{"formula": "monoclinic Hf3ZrMo4Si4", "sg": "Pm", "xc": "SCAN+rVV10", "remark": "doubtful: it includes the strain energy of another functional's geometry", "energy of mixing from HfMoSi and ZrMoSi in the Pnma structure [meV/atom]": 1.199}
{"formula": "HfZr3Mo4Si4", "sg": "Pm", "xc": "HSE06", "remark": "doubtful: it includes the strain energy of another functional's geometry", "energy of mixing from HfMoSi and ZrMoSi in the Pnma structure [meV/atom]": 0.098}